DFT results

r2SCAN, quasi-harmonic to first order predicts that Pb₃CdRu₄O₁₄ (R-3m) has a direction-averaged linear expansion coefficient αL(300 K) computed with the r2SCAN functional of 9.2 ×10⁻⁶ K⁻¹, a mean αL (r²SCAN, 300–1000 K) of 10.4 ×10⁻⁶ K⁻¹, a r2SCAN Grüneisen parameter γ at room temperature of 1.53 and a thermal pressure coefficient αK_T at room temperature calculated with r²SCAN of 4.19 MPa/K.
r2SCAN, quasi-harmonic to first order predicts that Ba4Sc3TcO12 (Im-3m) has a direction-averaged linear expansion coefficient αL(300 K) computed with the r2SCAN functional of 9.7 ×10⁻⁶ K⁻¹, a mean αL (r²SCAN, 300–1000 K) of 10.8 ×10⁻⁶ K⁻¹, a r2SCAN Grüneisen parameter γ at room temperature of 1.62 and a thermal pressure coefficient αK_T at room temperature calculated with r²SCAN of 3.91 MPa/K.
r2SCAN, quasi-harmonic to first order gives Y2Cu5Be2Al3 (C2/m) a direction-averaged linear expansion coefficient αL(300 K) computed with the r2SCAN functional of 12.4 ×10⁻⁶ K⁻¹, a mean αL (r²SCAN, 300–1000 K) of 13.4 ×10⁻⁶ K⁻¹, a r2SCAN Grüneisen parameter γ at room temperature of 1.61 and a thermal pressure coefficient αK_T at room temperature calculated with r²SCAN of 4.05 MPa/K.
r2SCAN, quasi-harmonic to first order gives TiTaAuN (P-3m1) a direction-averaged linear expansion coefficient αL(300 K) computed with the r2SCAN functional of 9.1 ×10⁻⁶ K⁻¹, a mean αL (r²SCAN, 300–1000 K) of 10.0 ×10⁻⁶ K⁻¹, a r2SCAN Grüneisen parameter γ at room temperature of 2.13, a thermal pressure coefficient αK_T at room temperature calculated with r²SCAN of 5.49 MPa/K, a coefficient of thermal expansion αa in the a direction at room temperature calculated with r2SCAN of 9.2 ×10⁻⁶ K⁻¹ and a r2SCAN b-axis CTE at room temperature of 9.2 ×10⁻⁶ K⁻¹.